First-principles data

compound	case	theory	remark	mean effective coordination number of Ba	mean bond length of Ba [Å]	mean Bader charge of Ba [e]	shortest distance from Ba to O vacancy [Å]	mean change in the bond vectors far from the dopants [Å]
substrate-free Hf$_{0.5}$Zr$_{0.5}$O$_{2}$ film with a thickness of 6 cation layers, cut parallel to the (100) plane of the polar Pca21 crystal	polar axis c, Hf and Zr in alternating planes, 1×2 cell, bare, doped with 1 Ba for Hf and 1 O vacancy per 51 Å² cell, dopants in the second cation layer at the face with the lower vacuum level before doping	r2SCAN+rVV10	not checked against measurements; includes a lasting rearrangement of the host	7.5	2.623	1.54	1.46	0.03